NH2/NH-terminated a-Si3N4 (4.3 NH2 nm⁻², 4.3 NH nm⁻²), etch step (*N)2SiF2 + H2O(g) → (*N)SiF2(OH) + *NH (H2O breaking the Si-N back bond; once the site has reacted with 1 HF), cleavage of the 1.73 Å bond of the Si initially coordinated by F at 1.59 and 1.61 Å and N at 1.73 and 1.75 Å, cell area 1.16 nm²; transition-state theory on r2SCAN+rVV10 (remark: this method missed its lab check on barriers; its edge-sharing tetrahedra may be unusually reactive; one patch of a glass that a learned potential made; one site of one small amorphous model; the surface is metastable, as it has a lower form); log₁₀[r(1 Torr, 25 °C)/s⁻¹] for reaction from the gas phase (r per free site) -17.3; log₁₀[r(1 Torr, 250 °C)/s⁻¹] for reaction from the gas phase (r per free site) -9.2; log₁₀[r(1 Torr, 600 °C)/s⁻¹] for reaction from the gas phase (r per free site) -4.7; log10 k (k in s⁻¹, reaction from the adsorbed state, 25 °C) -14.6; log10 k (k in s⁻¹, reaction from the adsorbed state, 250 °C) -3.3; log10 k (k in s⁻¹, reaction from the adsorbed state, 600 °C) 2.7
α-cristobalite SiO2(101) with 4.9 single silanols per nm², etch step (*O)3Si(NH2) + H2O(g) → (*O)2Si(NH2)(OH) + *OH (H2O breaking the Si-O back bond), 1.63 nm² cell; transition-state theory on HSE06-D3(BJ)//r2SCAN+rVV10 with a CCSD(T) cluster correction (remark: r2SCAN+rVV10 missed its lab check on barriers); log₁₀[r(1 Torr, 25 °C)/s⁻¹] for reaction from the gas phase (r per free site) -19.6; log₁₀[r(1 Torr, 250 °C)/s⁻¹] for reaction from the gas phase (r per free site) -10.5; log₁₀[r(1 Torr, 600 °C)/s⁻¹] for reaction from the gas phase (r per free site) -5.6; log10 k (k in s⁻¹, reaction from the adsorbed state, 25 °C) -16.7; log10 k (k in s⁻¹, reaction from the adsorbed state, 250 °C) -4.5; log10 k (k in s⁻¹, reaction from the adsorbed state, 600 °C) 2.0
Si(110) surface with its remaining dangling bonds terminated by H, reaction SiH3CH3(g) → SiH3* + CH3* (dissociative adsorption) at two bonded surface atoms (bare Si and bare Si), lateral cell area of 1.25 nm²; transition-state theory on r2SCAN+rVV10 (remark: this method missed its lab check on barriers); log10 of the gas-surface reaction rate in s⁻¹ per free site at a reactant gas pressure of 1 Torr and 400 °C -4.7; log10 of the gas-surface reaction rate in s⁻¹ per free site at a reactant gas pressure of 1 Torr and 600 °C -3.2; log10 of the gas-surface reaction rate in s⁻¹ per free site at a reactant gas pressure of 1 Torr and 800 °C -2.3; log10 of the gas-surface reaction rate in s⁻¹ per free site at a reactant gas pressure of 1 Torr and 1000 °C -1.6; log10 of the surface reaction rate constant in s⁻¹, starting from the adsorbed state, at 400 °C 2.8; log10 of the surface reaction rate constant in s⁻¹, starting from the adsorbed state, at 600 °C 5.0
Cl-terminated Ge(111) (one Cl per surface Ge atom), etch step (*Ge)3GeCl + HF(g) → (*Ge)2GeClF + *GeH (HF breaking the Ge-Ge back bond), 1.25 nm² slab model; transition-state theory on HSE06-D3(BJ)//r2SCAN+rVV10 with a ωB97M-V cluster correction (remark: r2SCAN+rVV10 missed its lab check on barriers); log₁₀[r(1 Torr, 25 °C)/s⁻¹] for reaction from the gas phase (r per free site) -37.5; log₁₀[r(1 Torr, 250 °C)/s⁻¹] for reaction from the gas phase (r per free site) -20.4; log₁₀[r(1 Torr, 600 °C)/s⁻¹] for reaction from the gas phase (r per free site) -11.1; log10 k (k in s⁻¹, reaction from the adsorbed state, 25 °C) -30.8